DFT results

1. Ba3Ta4O12 (space group Im-3m), temperature: 300, mass of: Ta, mass: 92.9: Boltzmann equation in r2SCAN, with Ta's mass set to 92.9 (remark: without scattering by electrons; metallic, and in good metals electrons carry most of the heat; the lattice part leaves out scattering by electrons, so may be too high) mean lattice thermal conductivity at 300 K by the Boltzmann equation in r2SCAN, with one element's mass changed 12.12 W/(m K), lattice thermal conductivity in its best direction at 300 K by the Boltzmann equation in r2SCAN, with one element's mass changed 12.12 W/(m K), lattice thermal conductivity in its worst direction at 300 K by the Boltzmann equation in r2SCAN, with one element's mass changed 12.12 W/(m K), ratio of the best direction's lattice thermal conductivity to the worst's at 300 K by the Boltzmann equation in r2SCAN, with one element's mass changed 1.00, mean lattice thermal conductivity with one isotope of each element at 300 K by the Boltzmann equation in r2SCAN, with one element's mass changed 12.16 W/(m K), lattice thermal conductivity along a at 300 K by the Boltzmann equation in r2SCAN, with one element's mass changed 12.12 W/(m K)
2. LuAsO4 (space group I41/a), temperature: 300, grain: 20, mass of: As, mass: 50.9: Boltzmann equation in r2SCAN, with As's mass set to 50.9 mean lattice thermal conductivity at 300 K by the Boltzmann equation in r2SCAN, with one element's mass changed 9.24 W/(m K), lattice thermal conductivity in its best direction at 300 K by the Boltzmann equation in r2SCAN, with one element's mass changed 10.35 W/(m K), lattice thermal conductivity in its worst direction at 300 K by the Boltzmann equation in r2SCAN, with one element's mass changed 7.01 W/(m K), ratio of the best direction's lattice thermal conductivity to the worst's at 300 K by the Boltzmann equation in r2SCAN, with one element's mass changed 1.48, mean lattice thermal conductivity with one isotope of each element at 300 K by the Boltzmann equation in r2SCAN, with one element's mass changed 9.25 W/(m K), mean width of the phonons, as a share of their frequency, at 300 K by the Boltzmann equation in r2SCAN, with one element's mass changed 1.10 %
3. magnesium thioaluminate (MgAl2S4) (space group P-3m1, no. 164), temperature: 300, mass of: Mg, mass: 55.8: Boltzmann equation in r2SCAN+rVV10, with Mg's mass set to 55.8 mean lattice thermal conductivity at 300 K by the Boltzmann equation in r2SCAN, with one element's mass changed 15.13 W/(m K), lattice thermal conductivity in its best direction at 300 K by the Boltzmann equation in r2SCAN, with one element's mass changed 21.14 W/(m K), lattice thermal conductivity in its worst direction at 300 K by the Boltzmann equation in r2SCAN, with one element's mass changed 3.11 W/(m K), ratio of the best direction's lattice thermal conductivity to the worst's at 300 K by the Boltzmann equation in r2SCAN, with one element's mass changed 6.79, mean lattice thermal conductivity with one isotope of each element at 300 K by the Boltzmann equation in r2SCAN, with one element's mass changed 15.38 W/(m K), mean width of the phonons, as a share of their frequency, at 300 K by the Boltzmann equation in r2SCAN, with one element's mass changed 1.13 %
4. Cu2MgSiTe4 (space group I-42m, no. 121), temperature: 300, mass of: Te, mass: 32.1: Boltzmann equation in r2SCAN, with Te's mass set to 32.1 mean lattice thermal conductivity at 300 K by the Boltzmann equation in r2SCAN, with one element's mass changed 6.11 W/(m K), lattice thermal conductivity in its best direction at 300 K by the Boltzmann equation in r2SCAN, with one element's mass changed 6.53 W/(m K), lattice thermal conductivity in its worst direction at 300 K by the Boltzmann equation in r2SCAN, with one element's mass changed 5.28 W/(m K), ratio of the best direction's lattice thermal conductivity to the worst's at 300 K by the Boltzmann equation in r2SCAN, with one element's mass changed 1.24, mean lattice thermal conductivity with one isotope of each element at 300 K by the Boltzmann equation in r2SCAN, with one element's mass changed 6.18 W/(m K), mean width of the phonons, as a share of their frequency, at 300 K by the Boltzmann equation in r2SCAN, with one element's mass changed 2.41 %
5. GaGeO3 (space group P-31m), temperature: 300, mass of: O, mass: 72.0: Boltzmann equation in r2SCAN, with O's mass set to 72 mean lattice thermal conductivity at 300 K by the Boltzmann equation in r2SCAN, with one element's mass changed 16.15 W/(m K), lattice thermal conductivity in its best direction at 300 K by the Boltzmann equation in r2SCAN, with one element's mass changed 18.38 W/(m K), lattice thermal conductivity in its worst direction at 300 K by the Boltzmann equation in r2SCAN, with one element's mass changed 11.67 W/(m K), ratio of the best direction's lattice thermal conductivity to the worst's at 300 K by the Boltzmann equation in r2SCAN, with one element's mass changed 1.58, mean lattice thermal conductivity with one isotope of each element at 300 K by the Boltzmann equation in r2SCAN, with one element's mass changed 16.30 W/(m K), mean width of the phonons, as a share of their frequency, at 300 K by the Boltzmann equation in r2SCAN, with one element's mass changed 0.94 %
6. Ag2MgGeS4 (space group I-4, no. 82), temperature: 300, mass of: Ag, mass: 24.0: Boltzmann equation in r2SCAN, with Ag's mass set to 24 mean lattice thermal conductivity at 300 K by the Boltzmann equation in r2SCAN, with one element's mass changed 1.47 W/(m K), lattice thermal conductivity in its best direction at 300 K by the Boltzmann equation in r2SCAN, with one element's mass changed 1.51 W/(m K), lattice thermal conductivity in its worst direction at 300 K by the Boltzmann equation in r2SCAN, with one element's mass changed 1.39 W/(m K), ratio of the best direction's lattice thermal conductivity to the worst's at 300 K by the Boltzmann equation in r2SCAN, with one element's mass changed 1.09, mean lattice thermal conductivity with one isotope of each element at 300 K by the Boltzmann equation in r2SCAN, with one element's mass changed 1.48 W/(m K), mean width of the phonons, as a share of their frequency, at 300 K by the Boltzmann equation in r2SCAN, with one element's mass changed 5.79 %
7. Cr4GeS8 (space group F-43m, no. 216), temperature: 300, mass of: Ge, mass: 28.1: Boltzmann equation in r2SCAN, with Ge's mass set to 28.1 (remark: without scattering by spins) mean lattice thermal conductivity at 300 K by the Boltzmann equation in r2SCAN, with one element's mass changed 12.71 W/(m K), lattice thermal conductivity in its best direction at 300 K by the Boltzmann equation in r2SCAN, with one element's mass changed 12.71 W/(m K), lattice thermal conductivity in its worst direction at 300 K by the Boltzmann equation in r2SCAN, with one element's mass changed 12.71 W/(m K), ratio of the best direction's lattice thermal conductivity to the worst's at 300 K by the Boltzmann equation in r2SCAN, with one element's mass changed 1.00, mean lattice thermal conductivity with one isotope of each element at 300 K by the Boltzmann equation in r2SCAN, with one element's mass changed 12.82 W/(m K), lattice thermal conductivity along a at 300 K by the Boltzmann equation in r2SCAN, with one element's mass changed 12.71 W/(m K)
8. MgHgTe2 (space group R3m), temperature: 300, mass of: Mg, mass: 200.6: Boltzmann equation in r2SCAN, with Mg's mass set to 200.6 mean lattice thermal conductivity at 300 K by the Boltzmann equation in r2SCAN, with one element's mass changed 1.72 W/(m K), lattice thermal conductivity in its best direction at 300 K by the Boltzmann equation in r2SCAN, with one element's mass changed 1.77 W/(m K), lattice thermal conductivity in its worst direction at 300 K by the Boltzmann equation in r2SCAN, with one element's mass changed 1.62 W/(m K), ratio of the best direction's lattice thermal conductivity to the worst's at 300 K by the Boltzmann equation in r2SCAN, with one element's mass changed 1.09, mean lattice thermal conductivity with one isotope of each element at 300 K by the Boltzmann equation in r2SCAN, with one element's mass changed 1.75 W/(m K), mean width of the phonons, as a share of their frequency, at 300 K by the Boltzmann equation in r2SCAN, with one element's mass changed 4.30 %
9. CaSeO3 (space group P21/c), temperature: 300, mass of: Se, mass: 179.7: Boltzmann equation in r2SCAN, with Se's mass set to 179.7 mean lattice thermal conductivity at 300 K by the Boltzmann equation in r2SCAN, with one element's mass changed 2.74 W/(m K), lattice thermal conductivity in its best direction at 300 K by the Boltzmann equation in r2SCAN, with one element's mass changed 3.19 W/(m K), lattice thermal conductivity in its worst direction at 300 K by the Boltzmann equation in r2SCAN, with one element's mass changed 1.97 W/(m K), ratio of the best direction's lattice thermal conductivity to the worst's at 300 K by the Boltzmann equation in r2SCAN, with one element's mass changed 1.62, mean lattice thermal conductivity with one isotope of each element at 300 K by the Boltzmann equation in r2SCAN, with one element's mass changed 2.77 W/(m K), mean width of the phonons, as a share of their frequency, at 300 K by the Boltzmann equation in r2SCAN, with one element's mass changed 3.02 %
10. Mg3TeO6 (space group R-3), temperature: 300, mass of: Mg, mass: 114.8: Boltzmann equation in r2SCAN, with Mg's mass set to 114.8 mean lattice thermal conductivity at 300 K by the Boltzmann equation in r2SCAN, with one element's mass changed 6.49 W/(m K), lattice thermal conductivity in its best direction at 300 K by the Boltzmann equation in r2SCAN, with one element's mass changed 6.69 W/(m K), lattice thermal conductivity in its worst direction at 300 K by the Boltzmann equation in r2SCAN, with one element's mass changed 6.11 W/(m K), ratio of the best direction's lattice thermal conductivity to the worst's at 300 K by the Boltzmann equation in r2SCAN, with one element's mass changed 1.09, mean lattice thermal conductivity with one isotope of each element at 300 K by the Boltzmann equation in r2SCAN, with one element's mass changed 6.60 W/(m K), mean width of the phonons, as a share of their frequency, at 300 K by the Boltzmann equation in r2SCAN, with one element's mass changed 2.27 %
11. Ca3As2P (space group P-62m, no. 189), temperature: 300, mass of: P, mass: 74.9: Boltzmann equation in r2SCAN+rVV10, with P's mass set to 74.9 mean lattice thermal conductivity at 300 K by the Boltzmann equation in r2SCAN, with one element's mass changed 5.88 W/(m K), lattice thermal conductivity in its best direction at 300 K by the Boltzmann equation in r2SCAN, with one element's mass changed 5.88 W/(m K), lattice thermal conductivity in its worst direction at 300 K by the Boltzmann equation in r2SCAN, with one element's mass changed 5.87 W/(m K), ratio of the best direction's lattice thermal conductivity to the worst's at 300 K by the Boltzmann equation in r2SCAN, with one element's mass changed 1.00, mean lattice thermal conductivity with one isotope of each element at 300 K by the Boltzmann equation in r2SCAN, with one element's mass changed 5.91 W/(m K), mean width of the phonons, as a share of their frequency, at 300 K by the Boltzmann equation in r2SCAN, with one element's mass changed 1.24 %
12. Gd3ZnAlS7 (space group P63), temperature: 300, mass of: Zn, mass: 16.0: Boltzmann equation in r2SCAN, with Zn's mass set to 16 (remark: without scattering by spins) mean lattice thermal conductivity at 300 K by the Boltzmann equation in r2SCAN, with one element's mass changed 1.55 W/(m K), lattice thermal conductivity in its best direction at 300 K by the Boltzmann equation in r2SCAN, with one element's mass changed 2.05 W/(m K), lattice thermal conductivity in its worst direction at 300 K by the Boltzmann equation in r2SCAN, with one element's mass changed 1.30 W/(m K), ratio of the best direction's lattice thermal conductivity to the worst's at 300 K by the Boltzmann equation in r2SCAN, with one element's mass changed 1.57, mean lattice thermal conductivity with one isotope of each element at 300 K by the Boltzmann equation in r2SCAN, with one element's mass changed 1.58 W/(m K), lattice thermal conductivity along a at 300 K by the Boltzmann equation in r2SCAN, with one element's mass changed 1.30 W/(m K)
13. SrP (space group P-62m, no. 189), temperature: 300, mass of: P, mass: 74.9: Boltzmann equation in r2SCAN, with P's mass set to 74.9 mean lattice thermal conductivity at 300 K by the Boltzmann equation in r2SCAN, with one element's mass changed 4.19 W/(m K), lattice thermal conductivity in its best direction at 300 K by the Boltzmann equation in r2SCAN, with one element's mass changed 4.24 W/(m K), lattice thermal conductivity in its worst direction at 300 K by the Boltzmann equation in r2SCAN, with one element's mass changed 4.09 W/(m K), ratio of the best direction's lattice thermal conductivity to the worst's at 300 K by the Boltzmann equation in r2SCAN, with one element's mass changed 1.04, mean lattice thermal conductivity with one isotope of each element at 300 K by the Boltzmann equation in r2SCAN, with one element's mass changed 4.21 W/(m K), mean width of the phonons, as a share of their frequency, at 300 K by the Boltzmann equation in r2SCAN, with one element's mass changed 1.15 %
14. Na2AgSb (space group Cmcm), temperature: 300, mass of: Ag, mass: 197.0: Boltzmann equation in r2SCAN, with Ag's mass set to 197 mean lattice thermal conductivity at 300 K by the Boltzmann equation in r2SCAN, with one element's mass changed 1.10 W/(m K), lattice thermal conductivity in its best direction at 300 K by the Boltzmann equation in r2SCAN, with one element's mass changed 1.38 W/(m K), lattice thermal conductivity in its worst direction at 300 K by the Boltzmann equation in r2SCAN, with one element's mass changed 0.92 W/(m K), ratio of the best direction's lattice thermal conductivity to the worst's at 300 K by the Boltzmann equation in r2SCAN, with one element's mass changed 1.50, mean lattice thermal conductivity with one isotope of each element at 300 K by the Boltzmann equation in r2SCAN, with one element's mass changed 1.10 W/(m K), mean width of the phonons, as a share of their frequency, at 300 K by the Boltzmann equation in r2SCAN, with one element's mass changed 4.24 %
15. Sc4C3 (space group I-43d), temperature: 300, grain: 50, mass of: C, mass: 3.0: Boltzmann equation in r2SCAN, with C's mass set to 3 mean lattice thermal conductivity at 300 K by the Boltzmann equation in r2SCAN, with one element's mass changed 20.91 W/(m K), lattice thermal conductivity in its best direction at 300 K by the Boltzmann equation in r2SCAN, with one element's mass changed 20.91 W/(m K), lattice thermal conductivity in its worst direction at 300 K by the Boltzmann equation in r2SCAN, with one element's mass changed 20.91 W/(m K), ratio of the best direction's lattice thermal conductivity to the worst's at 300 K by the Boltzmann equation in r2SCAN, with one element's mass changed 1.00, mean lattice thermal conductivity with one isotope of each element at 300 K by the Boltzmann equation in r2SCAN, with one element's mass changed 21.10 W/(m K), mean width of the phonons, as a share of their frequency, at 300 K by the Boltzmann equation in r2SCAN, with one element's mass changed 0.67 %
16. CuGaSnS4 (space group I-4), temperature: 300, mass of: Sn, mass: 70.0: Boltzmann equation in r2SCAN, with Sn's mass set to 70 mean lattice thermal conductivity at 300 K by the Boltzmann equation in r2SCAN, with one element's mass changed 9.63 W/(m K), lattice thermal conductivity in its best direction at 300 K by the Boltzmann equation in r2SCAN, with one element's mass changed 11.58 W/(m K), lattice thermal conductivity in its worst direction at 300 K by the Boltzmann equation in r2SCAN, with one element's mass changed 8.65 W/(m K), ratio of the best direction's lattice thermal conductivity to the worst's at 300 K by the Boltzmann equation in r2SCAN, with one element's mass changed 1.34, mean lattice thermal conductivity with one isotope of each element at 300 K by the Boltzmann equation in r2SCAN, with one element's mass changed 9.77 W/(m K), mean width of the phonons, as a share of their frequency, at 300 K by the Boltzmann equation in r2SCAN, with one element's mass changed 1.70 %
17. olivine-type Ca2SiSe4, temperature: 300, mass of: Se, mass: 16.0: Boltzmann equation in r2SCAN, with Se's mass set to 16 mean lattice thermal conductivity at 300 K by the Boltzmann equation in r2SCAN, with one element's mass changed 3.69 W/(m K), lattice thermal conductivity in its best direction at 300 K by the Boltzmann equation in r2SCAN, with one element's mass changed 4.69 W/(m K), lattice thermal conductivity in its worst direction at 300 K by the Boltzmann equation in r2SCAN, with one element's mass changed 2.51 W/(m K), ratio of the best direction's lattice thermal conductivity to the worst's at 300 K by the Boltzmann equation in r2SCAN, with one element's mass changed 1.87, mean lattice thermal conductivity with one isotope of each element at 300 K by the Boltzmann equation in r2SCAN, with one element's mass changed 3.74 W/(m K), mean width of the phonons, as a share of their frequency, at 300 K by the Boltzmann equation in r2SCAN, with one element's mass changed 1.95 %
18. Ca2Hf3O8 (space group C2/m), temperature: 300, mass of: Hf, mass: 40.0: Boltzmann equation in r2SCAN, with Hf's mass set to 40 mean lattice thermal conductivity at 300 K by the Boltzmann equation in r2SCAN, with one element's mass changed 8.60 W/(m K), lattice thermal conductivity in its best direction at 300 K by the Boltzmann equation in r2SCAN, with one element's mass changed 10.35 W/(m K), lattice thermal conductivity in its worst direction at 300 K by the Boltzmann equation in r2SCAN, with one element's mass changed 6.46 W/(m K), ratio of the best direction's lattice thermal conductivity to the worst's at 300 K by the Boltzmann equation in r2SCAN, with one element's mass changed 1.60, mean lattice thermal conductivity with one isotope of each element at 300 K by the Boltzmann equation in r2SCAN, with one element's mass changed 8.64 W/(m K), mean width of the phonons, as a share of their frequency, at 300 K by the Boltzmann equation in r2SCAN, with one element's mass changed 1.56 %
19. ZnBeSi2N4 (space group I-4, no. 82), temperature: 300, mass of: Zn, mass: 28.0: Boltzmann equation in r2SCAN, with Zn's mass set to 28 mean lattice thermal conductivity at 300 K by the Boltzmann equation in r2SCAN, with one element's mass changed 77.86 W/(m K), lattice thermal conductivity in its best direction at 300 K by the Boltzmann equation in r2SCAN, with one element's mass changed 88.80 W/(m K), lattice thermal conductivity in its worst direction at 300 K by the Boltzmann equation in r2SCAN, with one element's mass changed 72.40 W/(m K), ratio of the best direction's lattice thermal conductivity to the worst's at 300 K by the Boltzmann equation in r2SCAN, with one element's mass changed 1.23, mean lattice thermal conductivity with one isotope of each element at 300 K by the Boltzmann equation in r2SCAN, with one element's mass changed 81.59 W/(m K), mean width of the phonons, as a share of their frequency, at 300 K by the Boltzmann equation in r2SCAN, with one element's mass changed 0.34 %
20. CaBeSn2As4 (space group I-4, no. 82), temperature: 300, mass of: Ca, mass: 24.3: Boltzmann equation in r2SCAN+rVV10, with Ca's mass set to 24.3 mean lattice thermal conductivity at 300 K by the Boltzmann equation in r2SCAN, with one element's mass changed 2.14 W/(m K), lattice thermal conductivity in its best direction at 300 K by the Boltzmann equation in r2SCAN, with one element's mass changed 2.31 W/(m K), lattice thermal conductivity in its worst direction at 300 K by the Boltzmann equation in r2SCAN, with one element's mass changed 1.79 W/(m K), ratio of the best direction's lattice thermal conductivity to the worst's at 300 K by the Boltzmann equation in r2SCAN, with one element's mass changed 1.29, mean lattice thermal conductivity with one isotope of each element at 300 K by the Boltzmann equation in r2SCAN, with one element's mass changed 2.15 W/(m K), mean width of the phonons, as a share of their frequency, at 300 K by the Boltzmann equation in r2SCAN, with one element's mass changed 1.77 %
21. Cd2SnGeP4 (space group I-4, no. 82), temperature: 300, mass of: Cd, mass: 24.3: Boltzmann equation in r2SCAN, with Cd's mass set to 24.3 mean lattice thermal conductivity at 300 K by the Boltzmann equation in r2SCAN, with one element's mass changed 18.52 W/(m K), lattice thermal conductivity in its best direction at 300 K by the Boltzmann equation in r2SCAN, with one element's mass changed 18.66 W/(m K), lattice thermal conductivity in its worst direction at 300 K by the Boltzmann equation in r2SCAN, with one element's mass changed 18.44 W/(m K), ratio of the best direction's lattice thermal conductivity to the worst's at 300 K by the Boltzmann equation in r2SCAN, with one element's mass changed 1.01, mean lattice thermal conductivity with one isotope of each element at 300 K by the Boltzmann equation in r2SCAN, with one element's mass changed 19.56 W/(m K), mean width of the phonons, as a share of their frequency, at 300 K by the Boltzmann equation in r2SCAN, with one element's mass changed 1.10 %
22. orthorhombic LaFeO3 (space group Pnma), temperature: 300, grain: 20, mass of: Fe, mass: 27.0: Boltzmann equation in r2SCAN, with Fe's mass set to 27 (remark: without scattering by spins) mean lattice thermal conductivity at 300 K by the Boltzmann equation in r2SCAN, with one element's mass changed 4.88 W/(m K), lattice thermal conductivity in its best direction at 300 K by the Boltzmann equation in r2SCAN, with one element's mass changed 5.37 W/(m K), lattice thermal conductivity in its worst direction at 300 K by the Boltzmann equation in r2SCAN, with one element's mass changed 4.51 W/(m K), ratio of the best direction's lattice thermal conductivity to the worst's at 300 K by the Boltzmann equation in r2SCAN, with one element's mass changed 1.19, mean lattice thermal conductivity with one isotope of each element at 300 K by the Boltzmann equation in r2SCAN, with one element's mass changed 4.90 W/(m K), lattice thermal conductivity along a at 300 K by the Boltzmann equation in r2SCAN, with one element's mass changed 4.51 W/(m K)
23. AlSiTe (space group R-3m, no. 166), temperature: 300, mass of: Al, mass: 127.6: Boltzmann equation in r2SCAN+rVV10, with Al's mass set to 127.6 mean lattice thermal conductivity at 300 K by the Boltzmann equation in r2SCAN, with one element's mass changed 21.61 W/(m K), lattice thermal conductivity in its best direction at 300 K by the Boltzmann equation in r2SCAN, with one element's mass changed 31.41 W/(m K), lattice thermal conductivity in its worst direction at 300 K by the Boltzmann equation in r2SCAN, with one element's mass changed 2.01 W/(m K), ratio of the best direction's lattice thermal conductivity to the worst's at 300 K by the Boltzmann equation in r2SCAN, with one element's mass changed 15.65, mean lattice thermal conductivity with one isotope of each element at 300 K by the Boltzmann equation in r2SCAN, with one element's mass changed 23.42 W/(m K), mean width of the phonons, as a share of their frequency, at 300 K by the Boltzmann equation in r2SCAN, with one element's mass changed 0.44 %
24. chalcopyrite copper gallium telluride, temperature: 300, mass of: Ga, mass: 115.0: Boltzmann equation in r2SCAN+rVV10, with Ga's mass set to 115 mean lattice thermal conductivity at 300 K by the Boltzmann equation in r2SCAN, with one element's mass changed 11.81 W/(m K), lattice thermal conductivity in its best direction at 300 K by the Boltzmann equation in r2SCAN, with one element's mass changed 12.08 W/(m K), lattice thermal conductivity in its worst direction at 300 K by the Boltzmann equation in r2SCAN, with one element's mass changed 11.67 W/(m K), ratio of the best direction's lattice thermal conductivity to the worst's at 300 K by the Boltzmann equation in r2SCAN, with one element's mass changed 1.04, mean lattice thermal conductivity with one isotope of each element at 300 K by the Boltzmann equation in r2SCAN, with one element's mass changed 12.04 W/(m K), mean width of the phonons, as a share of their frequency, at 300 K by the Boltzmann equation in r2SCAN, with one element's mass changed 1.10 %
25. Y2CuSe (space group R-3m, no. 166), temperature: 300, mass of: Cu, mass: 197.0: Boltzmann equation in r2SCAN+rVV10, with Cu's mass set to 197 (remark: without scattering by electrons or spins; metallic, and in good metals electrons carry most of the heat; the lattice part leaves out scattering by electrons, so may be too high) mean lattice thermal conductivity at 300 K by the Boltzmann equation in r2SCAN, with one element's mass changed 3.12 W/(m K), lattice thermal conductivity in its best direction at 300 K by the Boltzmann equation in r2SCAN, with one element's mass changed 3.74 W/(m K), lattice thermal conductivity in its worst direction at 300 K by the Boltzmann equation in r2SCAN, with one element's mass changed 2.81 W/(m K), ratio of the best direction's lattice thermal conductivity to the worst's at 300 K by the Boltzmann equation in r2SCAN, with one element's mass changed 1.33, mean lattice thermal conductivity with one isotope of each element at 300 K by the Boltzmann equation in r2SCAN, with one element's mass changed 3.18 W/(m K), lattice thermal conductivity along a at 300 K by the Boltzmann equation in r2SCAN, with one element's mass changed 2.81 W/(m K)
26. orthorhombic magnesium germanium nitride (space group Pna21, no. 33), temperature: 300, grain: 20, mass of: Mg, mass: 65.4: Boltzmann equation in r2SCAN, with Mg's mass set to 65.4 mean lattice thermal conductivity at 300 K by the Boltzmann equation in r2SCAN, with one element's mass changed 56.04 W/(m K), lattice thermal conductivity in its best direction at 300 K by the Boltzmann equation in r2SCAN, with one element's mass changed 57.78 W/(m K), lattice thermal conductivity in its worst direction at 300 K by the Boltzmann equation in r2SCAN, with one element's mass changed 54.24 W/(m K), ratio of the best direction's lattice thermal conductivity to the worst's at 300 K by the Boltzmann equation in r2SCAN, with one element's mass changed 1.07, mean lattice thermal conductivity with one isotope of each element at 300 K by the Boltzmann equation in r2SCAN, with one element's mass changed 62.60 W/(m K), mean width of the phonons, as a share of their frequency, at 300 K by the Boltzmann equation in r2SCAN, with one element's mass changed 0.54 %
27. B1 barium telluride, temperature: 300, mass of: Te, mass: 55.0: Boltzmann equation in r2SCAN, with Te's mass set to 55 mean lattice thermal conductivity at 300 K by the Boltzmann equation in r2SCAN, with one element's mass changed 6.17 W/(m K), lattice thermal conductivity in its best direction at 300 K by the Boltzmann equation in r2SCAN, with one element's mass changed 6.17 W/(m K), lattice thermal conductivity in its worst direction at 300 K by the Boltzmann equation in r2SCAN, with one element's mass changed 6.17 W/(m K), ratio of the best direction's lattice thermal conductivity to the worst's at 300 K by the Boltzmann equation in r2SCAN, with one element's mass changed 1.00, mean lattice thermal conductivity with one isotope of each element at 300 K by the Boltzmann equation in r2SCAN, with one element's mass changed 6.23 W/(m K), mean width of the phonons, as a share of their frequency, at 300 K by the Boltzmann equation in r2SCAN, with one element's mass changed 1.26 %
28. MgBe2Se3 (space group Cc, no. 9), temperature: 300, mass of: Be, mass: 79.0: Boltzmann equation in r2SCAN, with Be's mass set to 79 mean lattice thermal conductivity at 300 K by the Boltzmann equation in r2SCAN, with one element's mass changed 10.16 W/(m K), lattice thermal conductivity in its best direction at 300 K by the Boltzmann equation in r2SCAN, with one element's mass changed 10.48 W/(m K), lattice thermal conductivity in its worst direction at 300 K by the Boltzmann equation in r2SCAN, with one element's mass changed 9.82 W/(m K), ratio of the best direction's lattice thermal conductivity to the worst's at 300 K by the Boltzmann equation in r2SCAN, with one element's mass changed 1.07, mean lattice thermal conductivity with one isotope of each element at 300 K by the Boltzmann equation in r2SCAN, with one element's mass changed 10.37 W/(m K), mean width of the phonons, as a share of their frequency, at 300 K by the Boltzmann equation in r2SCAN, with one element's mass changed 0.70 %
29. Mg3Se2S (space group Cc), temperature: 300, mass of: Mg, mass: 60.0: Boltzmann equation in r2SCAN, with Mg's mass set to 60 mean lattice thermal conductivity at 300 K by the Boltzmann equation in r2SCAN, with one element's mass changed 11.08 W/(m K), lattice thermal conductivity in its best direction at 300 K by the Boltzmann equation in r2SCAN, with one element's mass changed 12.01 W/(m K), lattice thermal conductivity in its worst direction at 300 K by the Boltzmann equation in r2SCAN, with one element's mass changed 10.32 W/(m K), ratio of the best direction's lattice thermal conductivity to the worst's at 300 K by the Boltzmann equation in r2SCAN, with one element's mass changed 1.16, mean lattice thermal conductivity with one isotope of each element at 300 K by the Boltzmann equation in r2SCAN, with one element's mass changed 11.57 W/(m K), mean width of the phonons, as a share of their frequency, at 300 K by the Boltzmann equation in r2SCAN, with one element's mass changed 0.93 %
30. Sr5Ag2O8 (space group I4/mmm, no. 139), temperature: 300, mass of: Sr, mass: 164.5: Boltzmann equation in r2SCAN, with Sr's mass set to 164.5 mean lattice thermal conductivity at 300 K by the Boltzmann equation in r2SCAN, with one element's mass changed 3.94 W/(m K), lattice thermal conductivity in its best direction at 300 K by the Boltzmann equation in r2SCAN, with one element's mass changed 4.71 W/(m K), lattice thermal conductivity in its worst direction at 300 K by the Boltzmann equation in r2SCAN, with one element's mass changed 3.55 W/(m K), ratio of the best direction's lattice thermal conductivity to the worst's at 300 K by the Boltzmann equation in r2SCAN, with one element's mass changed 1.33, mean lattice thermal conductivity with one isotope of each element at 300 K by the Boltzmann equation in r2SCAN, with one element's mass changed 3.95 W/(m K), mean width of the phonons, as a share of their frequency, at 300 K by the Boltzmann equation in r2SCAN, with one element's mass changed 2.64 %
31. PtSi3P2 (space group P1, no. 1), temperature: 300, mass of: Pt, mass: 29.0: Boltzmann equation in r2SCAN, with Pt's mass set to 29 mean lattice thermal conductivity at 300 K by the Boltzmann equation in r2SCAN, with one element's mass changed 48.29 W/(m K), lattice thermal conductivity in its best direction at 300 K by the Boltzmann equation in r2SCAN, with one element's mass changed 51.73 W/(m K), lattice thermal conductivity in its worst direction at 300 K by the Boltzmann equation in r2SCAN, with one element's mass changed 45.34 W/(m K), ratio of the best direction's lattice thermal conductivity to the worst's at 300 K by the Boltzmann equation in r2SCAN, with one element's mass changed 1.14, mean lattice thermal conductivity with one isotope of each element at 300 K by the Boltzmann equation in r2SCAN, with one element's mass changed 49.13 W/(m K), mean width of the phonons, as a share of their frequency, at 300 K by the Boltzmann equation in r2SCAN, with one element's mass changed 0.24 %
32. BaHfN2 (space group P4/nmm, no. 129), temperature: 300, mass of: Ba, mass: 40.0: Boltzmann equation in r2SCAN, with Ba's mass set to 40 mean lattice thermal conductivity at 300 K by the Boltzmann equation in r2SCAN, with one element's mass changed 7.98 W/(m K), lattice thermal conductivity in its best direction at 300 K by the Boltzmann equation in r2SCAN, with one element's mass changed 9.89 W/(m K), lattice thermal conductivity in its worst direction at 300 K by the Boltzmann equation in r2SCAN, with one element's mass changed 4.15 W/(m K), ratio of the best direction's lattice thermal conductivity to the worst's at 300 K by the Boltzmann equation in r2SCAN, with one element's mass changed 2.38, mean lattice thermal conductivity with one isotope of each element at 300 K by the Boltzmann equation in r2SCAN, with one element's mass changed 8.01 W/(m K), mean width of the phonons, as a share of their frequency, at 300 K by the Boltzmann equation in r2SCAN, with one element's mass changed 1.99 %